## CF on amorphous SiO2 with 4.1 OH/nm², molecular adsorbate, areal density 0.69 nm⁻²
r2SCAN+rVV10 results
remark: one small patch, and a learned potential made the glass; the surface is metastable, as it has a lower form; at best metastable, as a reacted form is lower in r2SCAN+rVV10
closest nonbonded contact between adsorbate C and surface O: 2.15 Å
largest C-F bond length change, adsorbed minus free molecule: 0.006 Å